DFT results

Hafnium-site ruthenium in monoclinic hafnium dioxide (P21/c) (M_tot = 1 μ_B at q = -3, M_tot = 0 μ_B at q = -4, metastable state at q = -3) was studied in r²SCAN (remark: one charge is never the lowest (negative U); this method missed its lab check), where its transition level above valence band (-3/-4) equals 3.86 eV and its transition level below conduction band (-3/-4) equals 0.72 eV.